Calculated properties

PBEsol on r²SCAN geometries run on HF/Ge(100) at a coverage of 1.6 HF per nm² (starting from the clean p(2×2) buckled-dimer surface), recoil ejection of F from the surface, kick along the outward normal to the F atom, which has 1 F-Ge bond to the surface and is outermost, 1.28 nm² cell at 0 K (remark: the same calculation in r2SCAN missed its lab check on differences between elements' cohesive energies) finished: single-point removal energy of neutral F with no geometry optimization = 5.22 eV